{"formula": "Zr at the Σ7 (321)[-111] symmetric tilt grain boundary in bcc Mo", "case": "substituting on the most open Mo site, one solute atom per 0.93 nm²", "xc": "DFT-r2SCAN", "remark": "this method missed its lab check", "solute segregation energy, referenced to a substitutional site in bulk Mo (negative values favour segregation) [eV]": -0.95}